First-principles data

monoclinic ZrO2 (space group P21/c), Re on Zr's site, net spin 1 μB at charge -4 and 0 μB at charge -5
functional: DD-r2SCAN
remark: one charge is never the lowest (negative U); such values missed their lab check
Franck–Condon shift dFC in charge state -4, from the geometry of charge state -5: 0.79 eV
Huang–Rhys factor S for relaxation in charge state -4 from the geometry of charge state -5: 18
effective phonon energy ħΩ in charge state -4, along the -4/-5 configuration coordinate: 34 meV
Franck–Condon shift dFC in charge state -5, from the geometry of charge state -4: 0.74 eV
Huang–Rhys factor S for relaxation in charge state -5 from the geometry of charge state -4: 17
effective phonon energy ħΩ in charge state -5, along the -4/-5 configuration coordinate: 34 meV

α-Al₂O₃, Fe-for-Al substitution, spin-polarized, total moment 4 μB at charge state +1 and 5 μB at charge state 0, not the lowest-energy structure but a metastable one at charge state +1
functional: HSE06
remark: such values missed their lab check
Franck–Condon shift dFC in charge state +1, from the geometry of charge state 0: 1.07 eV
Huang–Rhys factor S for relaxation in charge state +1 from the geometry of charge state 0: 15
effective phonon energy ħΩ in charge state +1, along the +1/0 configuration coordinate: 58 meV
Franck–Condon shift dFC in charge state 0, from the geometry of charge state +1: 1.34 eV
Huang–Rhys factor S for relaxation in charge state 0 from the geometry of charge state +1: 19
effective phonon energy ħΩ in charge state 0, along the +1/0 configuration coordinate: 63 meV